Formula; System; Theory; Remark; Passivation reaction energy (negative if exothermic) exchanging atoms with F2 molecules (Fermi level at mid-gap of amorphous InGaZnO4) [eV]; Passivation reaction energy (negative if exothermic) from HF, releasing 1/2 H2 (Fermi level at mid-gap of amorphous InGaZnO4) [eV]
O vacancy with added F near the amorphous SiO₂/amorphous InGaZnO₄ interface; z = 0.8 Å into amorphous InGaZnO₄, with z = 0 at interface 1; r2SCAN; "one site in one model; a lower structure may be missing; not checked against measurements"; -4.21; -1.39